Computed values

compound  symmetry  case  theory  result
Y6AlTe2  P-62m  point defect Te_Y^{×} (11-fold site), 27 atoms per supercell  HSE06 hybrid DFT  electronic DOS in a window of about ±0.4 eV centered on the Fermi energy 0.753 states/eV per atom
MgTi2Rh3  P4/mmm  point defect Rh_Ti^{×}, 24 atoms per supercell  r2SCAN+rVV10  electronic DOS in a window of about ±0.4 eV centered on the Fermi energy 0.588 states/eV per atom
Zr3Nb3C2N4  P4mm  point defect Va_Nb^{×} (site 2 of 3), 48 atoms per supercell  DFT (PBEsol)  electronic DOS in a window of about ±0.4 eV centered on the Fermi energy 0.306 states/eV per atom
Ta5Ti3C8  C222  point defect Va_Ti^{×} (site 2 of 2), 32 atoms per supercell  r2SCAN+SOC  electronic DOS in a window of about ±0.4 eV centered on the Fermi energy 0.238 states/eV per atom
NiAl5  I4/mcm  -  r2SCAN meta-GGA  electronic DOS in a window of about ±0.4 eV centered on the Fermi energy 0.268 states/eV per atom
ZrTi4NbN6  P2/m  -  DFT (PBEsol)  electronic DOS in a window of about ±0.4 eV centered on the Fermi energy 0.444 states/eV per atom
MgAuIn  P-62m  point defect H_i^{×}, 27 atoms per supercell  DFT (PBEsol)  electronic DOS in a window of about ±0.4 eV centered on the Fermi energy 0.311 states/eV per atom
Pb3Sn2HgTe6  Pm  point defect Bi_Pb (site 2 of 3), site fraction 1/6  r2SCAN meta-GGA  electronic DOS in a window of about ±0.4 eV centered on the Fermi energy 0.209 states/eV per atom
Sr3Ta2TiO9  P-3m1  -  HSE06 hybrid DFT  electronic DOS in a window of about ±0.4 eV centered on the Fermi energy 0.189 states/eV per atom; polycrystalline shear modulus in the Voigt-Reuss-Hill approximation 100.2 GPa; polycrystalline Young's modulus (Hill) 255.8 GPa; C11 317.2 GPa; C12 117.5 GPa; C13 137.4 GPa
Mn2FeSn3  Cmmm  -  r2SCAN meta-GGA  electronic DOS in a window of about ±0.4 eV centered on the Fermi energy 0.547 states/eV per atom; spin polarization near the Fermi level -11.49 %; largest single-site spin moment (m_max) 3.433 Bohr magnetons
Sc4BiAsSe2  P2/m  P substituting for Se (site 2 of 2), 1 in 8  r2SCAN+SOC  electronic DOS in a window of about ±0.4 eV centered on the Fermi energy 0.423 states/eV per atom
CaLaNi4In2  Pmm2  point defect Va_La^{×}, 32 atoms per supercell  DFT-LDA  electronic DOS in a window of about ±0.4 eV centered on the Fermi energy 0.832 states/eV per atom